Calculated properties

AlGa2InP4 [Amm2], -1% biaxial strain in the (100) plane | GW (G0W0@PBE) | calculated Eg^dir: 2.018 eV
wurtzite lanthanum mononitride | HSE06 | calculated Eg^dir: 2.462 eV